{"formula": "Ru₃O₈", "sg": "Cmmm", "xc": "MACE-MPA-0 (machine-learned potential)", "E_f [eV atom⁻¹]": -0.90}
{"formula": "NaLiTa₂O₆", "sg": "Pmm2", "xc": "LAK", "remark": "doubtful: it includes the strain energy of another functional's geometry", "E_f [eV atom⁻¹]": -2.98}